First-principles data

Compound, Case, Method, Remark, "Cu 2p3/2 binding energy (referenced to the Fermi level, calibrated to one measured line) [eV]", Binding energy offset of the copper 2p3/2 photoemission peak from the substrate's own peak [eV], Initial-state Cu 2p3/2 chemical shift referenced to the substrate signal [eV], Relaxation contribution to the Cu 2p3/2 chemical shift with respect to the substrate peak [eV]
clean (100) surface of copper, "surface Cu atom (bonded to H and 8 Cu, and to Si of the adsorbate; 0.1 Å above the adsorbate-free surface's top heavy atom; Cu-Cu 2.47 to 2.68 Å, Cu-adsorbate Si 2.38 Å; one of 2 alike) beside reacted SiH4 (split into SiH2 (on Cu) and 2 × H (on Cu)), θ = 0.99 nm⁻²", r²SCAN ΔSCF on r²SCAN+rVV10 geometries, "its lab check passed, but had no case like this; other products may be lower", 933.05, 0.25, 0.39, -0.14